DFT results

## CaFe2B2 (I4/mmm), at 2 GPa
MS0 results
net magnetization: 0.41 μ_B/atom